Computed values

Within RPBE//rev-vdW-DF2, the reaction N2O* → N2* + O* on Ru(0001) (remark: not checked against measurements) is found to have a reaction energy with each species adsorbed separately of -3.04 eV.

the reaction N2H4* → 2 NH2* on Mo(110) precovered with 8.9 Cl per nm² (1.12 nm² cell) was studied in RPBE//rev-vdW-DF2 (remark: not checked against measurements; the layer rearranges into a higher form than its reference, and a lower one may exist), where its reaction energy with each species adsorbed separately equals -1.66 eV.